DFT results

| Crystal | System | Theory | Remark | Result |
|---|---|---|---|---|
| interstitial O near the interface of Al2SiO5 on GaN(0001) | 1.3 Å into the GaN from interface 2, the N face, (000-1), of GaN against Al2SiO5, bonded to 4 Ga at charge +2, bonded to 3 Ga at charge -2 | r2SCAN | one site in one model; includes a wider rearrangement of the stack; the same calculation in HSE06 missed its lab check | (0/-2) charge transition level above the VBM of GaN 1.96 eV |
| O vacancy decorated with 2 H atoms in the interfacial region of Al2O3 on GaN(0001) | 4.8 Å deep in a-Al2O3 on Ga-face GaN (0001), interface 1 | r2SCAN | one site in one model; one charge is only metastable; the passivant doesn't stay bonded at the defect; the same calculation in HSE06 missed its lab check | (+3/+2) charge transition level above the VBM of GaN -1.22 eV |